[DFT-r2SCAN] a Si dangling bond (backed by two O and one Si) with added Br near the interface of SiO2 on Si(001) (model 2), 0.9 Å into the amorphous SiO2 from interface 1 (remark: one site in one model; the defect moves or rebonds away from this site; the site was built around H, so may be tight; a lower structure may be missing; its depth differs with its charge; not checked against measurements): binding energy (positive if bound) relative to a free Br atom (Fermi level at the VBM of Si) = 2.22 eV, binding energy (positive if bound) relative to a free Br atom (Fermi level at mid-gap of Si) = 2.60 eV, binding energy (positive if bound) relative to a free Br atom (Fermi level at the CBM of Si) = 2.98 eV